Task: estimate the DFT-LDA result for a neutral sodium antisite on the lithium site (Na_Li) in tetragonal Rb2NaLiTe2 in P-4m2 (24-atom supercell, referenced to the pure elements) (remark: doubtful: it includes the strain energy of another functional's geometry).
Answer: defect formation energy 0.02 eV